compound & space group & system & method & highest long-lived on-site d-electron moment in the paramagnetic (PM) phase [Bohr magnetons] & maximum short-time (τ = 0) d-shell moment [Bohr magnetons] & mass enhancement factor \\
\hline
monoclinic HfTa$_{2}$TiO$_{8}$ & P2/m, #10 & at 7.5 GPa & PBEsol+DMFT & 0.843 & 1.341 & 2.494 \\